{"formula": "Ce₃NaRb₄S₈", "sg": "R-3m", "xc": "r2SCAN+rVV10", "Ce-5d N(EF) per eV per Ce atom": 0.007, "Ce-4f N(EF) per eV per Ce atom": 4.86, "S-3p N(EF) per eV per S atom": 0.004}